PBEsol predicts that Lu3CuGeS7 (space group P6_3) (pressurized to 2.5 GPa) has a cell volume per atom of 18.3 A^3/atom.
BEEF-vdW gives Hf6P3Se4S2 (space group C2/m) a cell volume per atom of 22.7 A^3/atom.
BLYP gives TaCu (space group Pm-3m) a cell volume per atom of 15.7 A^3/atom.
PBEsol predicts that Ge7Si6C (space group R3m) (pressurized to 8 GPa) has a cell volume per atom of 18.3 A^3/atom.